First-principles data

Crystal  Case  Method  Density of states within about 0.2 eV of the Fermi energy [states/eV per atom]  Degree of spin polarisation around EF [%]  Maximum spin magnetic moment on a single atom [μ_B]
Mg₂Co₃Ga  (101̄0) thin film, thickness t ≈ 8 Å (ordered-cell indices), Cu substitution at the outermost Co sites  DFT (r2SCAN)  0.544  -25.01  1.708